Formula & Symmetry & System & Functional & Remark & Result \\
\hline
Sn2NiPd & P4mm & under biaxial strain of +1.5% in the (001) plane & HSE & - & D(E) averaged from about 0.2 eV below to about 0.2 eV above EF 0.259 states/eV per atom; average electron speed at the Fermi level 8.637 10⁵ m/s \\
CrAgBaTe3 & P2_1/m & ferromagnetic order & GGA-PBEsol & - & ΘD (elastic) 191.4 K \\
TlHgKCl6 & P312 & - & PET-OMAD-S (machine-learned potential) & - & volume 30.2 Å³ per atom \\
Pb2PtLa & P4/nmm & - & GGA-PBEsol & - & volume 26.2 Å³ per atom \\
NbSi2O6 & P-31m & uniaxial strain ∥ [0001]: +1.5% & GGA-PBEsol & - & D(E) averaged from about 0.2 eV below to about 0.2 eV above EF 0.600 states/eV per atom; E_strained − E_unstrained 1.952 meV/atom; stress along the uniaxial loading direction (positive for tension) 4.667 GPa \\
Cs4Au2PBi & Amm2 & using the Cs4Ag2PBi cell parameters & GGA-PBEsol & - & optical absorption threshold at 10 per micron 1.562 eV; reflectivity R(λ = 589 nm) 38.14 %; 589 nm refractive index 3.708; imaginary refractive index (589 nm) 1.345; 193 nm refractive index 1.114; imaginary refractive index (193 nm) 1.118 \\
Fe2MnSi & Fm-3m & under biaxial strain of +3% in the (001) plane & PBEsol+DMFT & - & long-time d-shell moment in the paramagnet (maximum over sites) 2.665 μB; highest instantaneous on-site magnetic moment of the d electrons 3.016 μB \\
Ga4Zr2Er & I4/mmm & - & MACE-MPA-0 (machine-learned potential) & - & lowest optical-branch frequency at the BZ center (negative for an imaginary mode) -44.56 cm-1 \\
La2FeGaC & P4/mmm & - & HSE & - & total magnetic moment per atom 0.49 μB per atom \\
Ti3HfP2 & I4mm & - & HSE & without LO-TO splitting & highest-frequency Γ mode without LO–TO splitting 419 cm-1 \\
TaFeSr2O6 & P4/mmm & - & TPSS & - & D(E) averaged from about 0.2 eV below to about 0.2 eV above EF 0.248 states/eV per atom; spin polarization near the Fermi level -50.54 %; highest spin moment of any atom 3.392 μB \\
WPt2Se3Te3 & Cm & at 4 GPa & optB88-vdW & - & theoretical band gap Eg 0.00 eV \\